Calculated properties

cubic Al8BiAs7 (F-43m) by r2SCAN+rVV10 => ρ 4.15 g cm⁻³, energy relative to the most stable decomposition products 38 meV per atom, cohesion energy 3.86 eV atom⁻¹
LiSiON (Pca21), (010) surface by r2SCAN meta-GGA => specific surface energy 0.74 J/m²